First-principles data

r2SCAN predicts that Ca3Si4 [Immm] has a bulk modulus of 61 GPa.